- HfWN2 [P-6m2], (11-20) surface, 5.8 Å film: PBE work function 4.10 eV